DFT results

## monoclinic ordered LiBr0.5I0.5 (space group Cm), (010) facet, film 8.6 angstroms in thickness
HSE06 hybrid DFT results
electron affinity χ: 1.79 eV